First-principles data

Calculations on an In atom (neighbours O at 2.00, 2.01, 2.20, 2.21 and 2.39 Å; nearest metal Zn at 3.08 Å; 3.88 Å from the defect) at an O vacancy (charge +2; the missing O was bonded to 2 Ga and 1 Zn; nearest metals Ga at 1.9 Å, Ga at 2.0 Å, Zn at 2.7 Å, Zn at 2.8 Å and Zn at 3.2 Å) in a-InGaZnO4 obtained at a quenching rate of 3 K ps⁻¹ with HSE06 ΔSCF on r2SCAN geometries (remark: not checked against measurements; a learned potential made the glass; without the cell's charged background, about 0.2 eV higher per unit of positive charge) yield a ΔEB(In 3d) with respect to the pristine-film In average of 0.27 eV.